Nb5S2(0 0 1) (I4/mmm)
functional: r2SCAN
surface energy: 0.13 J/m2